We ran DFT (r2SCAN) on Ag₂YZn₃ (P6/mmm) and found that its lightness (L*) is 77, its CIELAB a* is 8, its color parameter b* is 11 and its CIELAB chroma C* is 14.

When Ru₂YZr (Fm3̄m) is calculated with DFT (r2SCAN), the lightness (L*) is 74, the CIELAB a* is 2, the color parameter b* is 6 and the CIELAB chroma C* is 6.

When AgTiZn₄ (P6/mmm) is calculated with DFT (r2SCAN), the lightness (L*) is 74, the CIELAB a* is 3, the color parameter b* is 7 and the CIELAB chroma C* is 7.

When Mg3NiRh2Zn3 (P-62m) is calculated with DFT (r2SCAN), the lightness (L*) is 81, the CIELAB a* is 3, the color parameter b* is 2 and the CIELAB chroma C* is 4.

We ran DFT (r2SCAN) on Ba₃Ga₂Pd₂ (Immm) and found that its lightness (L*) is 78, its CIELAB a* is -1, its color parameter b* is 4 and its CIELAB chroma C* is 4.

When CoLa₂MgZn (P4/mmm) is calculated with DFT (r2SCAN), the lightness (L*) is 79, the CIELAB a* is 3, the color parameter b* is 3 and the CIELAB chroma C* is 4.

We ran DFT (r2SCAN) on Lu₃Pd₄ (R3̄) and found that its lightness (L*) is 74, its CIELAB a* is 7, its color parameter b* is 5 and its CIELAB chroma C* is 9.

We ran DFT (r2SCAN) on Zr6Tl2H (Fm-3m) and found that its lightness (L*) is 79, its CIELAB a* is -1, its color parameter b* is 5 and its CIELAB chroma C* is 6.

When AgF₁₂Hg₆ (R3̄) is calculated with DFT (r2SCAN), the lightness (L*) is 20, the CIELAB a* is -4, the color parameter b* is -11 and the CIELAB chroma C* is 12.

When BiY₅ (Cmmm) is calculated with DFT (r2SCAN), the lightness (L*) is 74, the CIELAB a* is 3, the color parameter b* is 0.00 and the CIELAB chroma C* is 3.

When Cu3Sn4 (C2/m) is calculated with DFT (r2SCAN), the lightness (L*) is 90, the CIELAB a* is -1, the color parameter b* is 4 and the CIELAB chroma C* is 4.

When Rh2ZrGe (Cmcm) is calculated with DFT (r2SCAN), the lightness (L*) is 75, the CIELAB a* is -1, the color parameter b* is 0.00 and the CIELAB chroma C* is 1.

We ran DFT (r2SCAN) on Ag₂PtZn₅ (I4/mmm) and found that its lightness (L*) is 85, its CIELAB a* is 2, its color parameter b* is 8 and its CIELAB chroma C* is 9.

When Cu₃SSe (Ama2) is calculated with DFT (r2SCAN), the lightness (L*) is 45, the CIELAB a* is -7, the color parameter b* is -8 and the CIELAB chroma C* is 10.

When C14 Fe₂W is calculated with DFT (r2SCAN), the lightness (L*) is 82, the CIELAB a* is -1, the color parameter b* is 2 and the CIELAB chroma C* is 2.

We ran DFT (r2SCAN) on Au7InAl2 (I4/mmm) and found that its lightness (L*) is 90, its CIELAB a* is 2, its color parameter b* is 2 and its CIELAB chroma C* is 3.

We ran DFT (r2SCAN) on Sr2Cu5Al5 (Pmmm) and found that its lightness (L*) is 81, its CIELAB a* is 0.00, its color parameter b* is 1 and its CIELAB chroma C* is 1.

When Sc5Co4Sn (P4/mmm) is calculated with DFT (r2SCAN), the lightness (L*) is 75, the CIELAB a* is 0.00, the color parameter b* is -3 and the CIELAB chroma C* is 3.

When Fe5Sn (P-3m1) is calculated with DFT (r2SCAN), the lightness (L*) is 77, the CIELAB a* is 3, the color parameter b* is 3 and the CIELAB chroma C* is 4.

We ran DFT (r2SCAN) on ordered Ta₀.₅Nb₀.₅Mo (F4̄3m) and found that its lightness (L*) is 82, its CIELAB a* is 0.00, its color parameter b* is 1 and its CIELAB chroma C* is 1.

We ran DFT (r2SCAN) on AlNbRu₂ (P4/mmm) and found that its lightness (L*) is 80, its CIELAB a* is -1, its color parameter b* is 2 and its CIELAB chroma C* is 2.

When AuInPt₂ (I4/mmm) is calculated with DFT (r2SCAN), the lightness (L*) is 79, the CIELAB a* is -2, the color parameter b* is 6 and the CIELAB chroma C* is 7.

When Al₂CuZr₅ (Pbam) is calculated with DFT (r2SCAN), the lightness (L*) is 78, the CIELAB a* is 0.00, the color parameter b* is 2 and the CIELAB chroma C* is 2.

We ran DFT (r2SCAN) on LaNi₄P₃ (P4/mmm) and found that its lightness (L*) is 77, its CIELAB a* is -1, its color parameter b* is 15 and its CIELAB chroma C* is 15.

We ran DFT (r2SCAN) on MgPd₉Sb₂ (P4/mmm) and found that its lightness (L*) is 84, its CIELAB a* is 0.00, its color parameter b* is -1 and its CIELAB chroma C* is 1.

We ran DFT (r2SCAN) on AsMg₂Ru₂ (P4/mbm) and found that its lightness (L*) is 76, its CIELAB a* is 1, its color parameter b* is 6 and its CIELAB chroma C* is 6.

We ran DFT (r2SCAN) on NPtTiZr₂ (P4/mmm) and found that its lightness (L*) is 75, its CIELAB a* is 0.00, its color parameter b* is 2 and its CIELAB chroma C* is 2.

We ran DFT (r2SCAN) on ordered PdSn₀.₅Ge₀.₅ (Pmn2₁) and found that its lightness (L*) is 82, its CIELAB a* is 0.00, its color parameter b* is 1 and its CIELAB chroma C* is 1.

We ran DFT (r2SCAN) on ZnSc4N3 (P63/mmc) and found that its lightness (L*) is 55, its CIELAB a* is 0.00, its color parameter b* is -5 and its CIELAB chroma C* is 5.

When Au₂GaPd₆ (P4₂/mnm) is calculated with DFT (r2SCAN), the lightness (L*) is 82, the CIELAB a* is 0.00, the color parameter b* is 6 and the CIELAB chroma C* is 6.

When SrCaAgGa (F-43m) is calculated with DFT (r2SCAN), the lightness (L*) is 74, the CIELAB a* is -4, the color parameter b* is -6 and the CIELAB chroma C* is 7.

When Al₄PdTi₃ (P4/mmm) is calculated with DFT (r2SCAN), the lightness (L*) is 77, the CIELAB a* is 1, the color parameter b* is 4 and the CIELAB chroma C* is 5.